Calculated properties

| Formula | Case | Functional | Remark | Result |
|---|---|---|---|---|
| H-terminated Co(0001) with one H atom in every fcc hollow | aniline adsorbed, surface cell area 0.84 nm², p = 10 Pa | transition-state theory on r2SCAN+rVV10 | not checked against measurements | log10(equilibrium coverage) of the molecularly adsorbed species at 250 °C, as a fraction of sites and with reactions neglected -6.4 |
| reaction PtCl3(g) + e⁻ → PtCl2⁻(g) + Cl(g) | - | ωB97M-V//ωB97X-D3(BJ) | not checked against measurements | thermodynamic threshold (T = 0 K) -1.79 eV |